Hf1 Se3 (P2$_{1}$/m), mobile electrons by PBEsol on HSE06 bands + SOC → drift mobility at 300 K 37 cm²/(V s), weighted mobility at 300 K 64 cm²/(V s), diffusion coefficient at 300 K 0.96 cm²/s, momentum relaxation time at 300 K 8.1 fs, acoustic branches share of resistance to nearest 5 percent 15, conductivity mass at 300 K 0.39 m_e
Ag1 Cd2 In1 S4 (I-42m), mobile electrons by PBEsol on HSE06 bands → drift mobility at 300 K 540 cm²/(V s), weighted mobility at 300 K 37 cm²/(V s), diffusion coefficient at 300 K 14 cm²/s, momentum relaxation time at 300 K 55 fs, acoustic branches share of resistance to nearest 5 percent 5, conductivity mass at 300 K 0.18 m_e
wurtzite CdS (P6$_{3}$mc), holes by PBEsol on HSE06 bands + SOC → drift mobility at 300 K (a) 30 cm²/(V s), drift mobility at 300 K (c) 22 cm²/(V s)
Cu2 O2 Sr1 (I4$_{1}$/amd), mobile electrons by PBEsol on HSE06 bands + SOC → drift mobility at 300 K (a) 130 cm²/(V s), drift mobility at 300 K (c) 120 cm²/(V s)